LaCoNiP2 (100) (space group I-4m2, #119), 5.7 Å film | r²SCAN | electronic density of states near the Fermi level (within about 0.2 eV): 0.425 states/eV per atom | degree of spin polarisation around EF: -9.01 %